First-principles data

| crystal | symmetry | system | method | remark | result |
|---|---|---|---|---|---|
| orthorhombic NdNiRu | #74 | - | r²SCAN | 4f levels left out | theoretical band gap 0.0 eV |
| huebnerite manganese tungsten oxide | - | - | HSE | - | theoretical least direct gap 3.26 eV |
| AuI | P42/ncm | neutral I vacancy | r²SCAN+rVV10 | - | change of the net moment by a vacancy 0.00 μB |
| monoclinic Bi₃Ta₁₂O₃₂(AsO₄) | #8 | (100) surface plane | r²SCAN | - | surface energy 0.9 J/m² |
| MgZn2Te3 | Imm2 | - | derived from HSE06, and from the study of doping limits (r²SCAN, against HSE06's band edges) | - | span between the two doping limits 2.36 eV |
| orthorhombic Sc₅WRu₆ | #65 | - | the RPA on the volume (on r²SCAN's orbitals) | - | volume by the RPA 16.00 Å³ per atom |
| tetragonal Ga₂SiS | #122 | - | rev-vdW-DF2 | - | volume 22 Å³ per atom |
| A15 Mo₃Ir(211) slab | - | - | r²SCAN | - | surface energy 3.0 J/m² |
| orthorhombic KGaTe | #63 | - | r²SCAN+rVV10 | - | energy of formation -0.7 eV per atom |
| murdochite-type Ni₆MnO₈ | #225 | - | r²SCAN+U, with HSE06's ε∞ | - | static permittivity 11 |
| barium tetragermanate-type BaSi₄O₉ | #150 | Zn in an interstitial position | r²SCAN, against HSE06's band edges | - | defect's donor level, below the conduction-band bottom 2.20 eV; defect's deepest level, from the nearer band edge 2.20 eV |
| orthorhombic CdAlSbS(010) slab | #29 | - | r²SCAN | - | ionization potential 5.1 eV |